Computed values

Task: estimate the DFT (r2SCAN) result for AlIn2AsSb2 in Imm2.
Answer: volume 30.8 A^3/atom